[r²SCAN] intermetallic Co2Pt3Ni2 (space group Cm): V/N = 13.0 A^3/atom
[r²SCAN] intermetallic W2CoAl3 (space group R-3m), +1.5% biaxial strain in the (0001) plane: perpendicular strain ε⊥ along the (0001) normal = -0.696 %
[r²SCAN+rVV10] vanadium nickel telluride VNi2Te6 (space group C2/m): calculated bandgap energy = 0.00 eV
[DD-r²SCANH] tungsten sulfide WS3 (space group Pbcn): calculated Eg (direct) = 1.331 eV
[SevenNet-0 (machine-learned potential)] calcium nickel arsenide CaNi2As2 (space group P4/nmm): E_f = -0.68 eV atom⁻¹
[r²SCAN] yttrium ruthenium phosphide YRu2P2 (space group P4/nmm): near-Fermi-level density of states (DOS, window half-width ≈ 0.2 eV) = 0.498 states/eV per atom
[HSE] barium strontium lead oxide Ba3SrPb2O8 (space group Amm2): calculated bandgap energy = 2.57 eV
[DD-r²SCANH+SOC] scandium indium sulfide ScInS2 (space group P63/mmc), +0.5% biaxial strain in the (10-10) plane: calculated bandgap energy = 1.11 eV
[DD-PBE0] Al2SiO5 (space group Pnnm): calculated Eg (direct) = 8.697 eV [lab value: band gap = 9.2 eV (andalusite, 300 K, normal-incidence specular reflectance)]
[HSE] ScAg2SbS4 (space group P2/m): E_f = -0.76 eV atom⁻¹
[MACE-MPA-0 (machine-learned potential)] Pt3CuGe6 (space group R-3m), +2% uniaxial strain along [0001]: V/N = 18.1 A^3/atom
[GGA-PBEsol] silver sodium indium telluride AgNaIn2Te4 (space group I-42m): E_f = -0.34 eV atom⁻¹